DFT results

NaLi3Nb4O12 in C2 by r2SCAN (remark: doubtful: the cell and its end members may not have kept one structure) → excess enthalpy over a mechanical mixture of C2/c LiNbO<sub>3</sub> and C2/c NaNbO<sub>3</sub> -13.61 meV atom⁻¹